PBE predicts that Sr₃SSe₂ (P6̄m2) (fixed Ca₃SSe₂ cell) has a calculated smallest direct gap of 2.395 eV.
PBEsol predicts that LuYNi4Si4 (C2/m) (+1.5% biaxial strain in the (001) plane) has a volume of 14.6 Å³ per atom.
rev-vdW-DF2 predicts that GeBi₄Te₇ (P3̄m1) (+2.25% [11̄00]/[0001] shear strain) has an energy relative to the unstrained cell of 1.642 meV/atom and a shear stress of 0.719 GPa.
PBE gives Al₂CTe (R3m) a lowest optical phonon at the zone centre (negative if imaginary) of 110.1 cm⁻¹.